DFT results

DFT-r2SCAN predicts that N diffusion along the coincidence interface of Ru(0001) with N-terminated WC-type TaN(0001) (matched at 16:13 surface cells, rotated by 13.9°, TaN strained by 2.2% and 2.2%) (remark: this method missed its lab check; an idealized interface; some host atoms leave their sites in the lowest form) has a ΔE(N_i) relative to the most stable N state there of 0.34 eV.